* Cs2RhClBr5 (space group I4mm): PBEsol+SOC calculated band gap 0.00 eV
* AlB2As3 (space group P3m1): PBEsol lowest optical phonon at the zone centre (negative if imaginary) 73.41 cm⁻¹
* Ge3Si (space group P-4m2): HSE06 (remark: doubtful: it includes the strain energy of another functional's geometry) energy of formation 0.01 eV/atom
* GeTiO4 (space group Cc), -1% biaxial strain in the (100) plane: r2SCAN density 2.554 g/cm³, mean distance to the nearest neighbour 1.746 Å, shortest distance from O to its first shell of neighbours 1.734 Å, longest distance from O to its first shell of neighbours 1.806 Å, strain normal to the (100) plane 1.127 %
* AgHg2InSe4 (space group I-42m): r2SCAN density 6.771 g/cm³, mean distance to the nearest neighbour 2.634 Å, lattice constant a 6.167 Å, lattice constant c 12.12 Å, mean distance from the In site to its 4 nearest neighbours 2.612 Å
* K2ThBr6 (space group P-31m), +2% uniaxial deformation along [11-20]: r²SCAN+D3(BJ) (remark: without LO-TO splitting) top optical phonon 177 cm-1
* RaS2 (space group C2/c), (001) plane strained biaxially by -0.8%: HSE06 calculated band gap 2.82 eV
* WGeO4 (space group I41md): PBEsol transverse speed of sound in a polycrystal 3.409 km/s, elastic Debye temperature 503.8 K